Simulation summary

crystal & space group & case & theory & remark & result \\
\hline
V4Li2Na2SeS7 & Cm & - & r²SCAN+D3(BJ) & doubtful: it includes the strain energy of another functional's geometry & E_f -1.32 eV per atom \\
Cs2PoI6 & Fm-3m & (111) surface, 20.3 Å film & DFT (r2SCAN) & - & IP 6.04 eV \\
Mn3AuN (manganese gold nitride) & Pm-3m & neutral nitrogen vacancy defect, 35-atom cell, from the pure elements & r²SCAN+rVV10 & not the ground state; doubtful: it includes the strain energy of another functional's geometry & defect formation energy 2.75 eV \\
CuZnCr4S8 & I-4m2 & neutral Cr vacancy, 28-atom cell & DFT (PBEsol) & - & density of states N(E) averaged over approximately EF ± 0.4 eV 0.425 states/eV per atom; spin polarisation of the electronic states near the Fermi level 77.95 %; total spin magnetic moment of the cell 16.05 Bohr magnetons; largest local spin magnetic moment μ_spin 2.590 Bohr magnetons \\